Within HSE06 hybrid DFT, diamond cubic Sn is found to have a DOS near EF (about ±0.2 eV) of 0.013 states/eV per atom.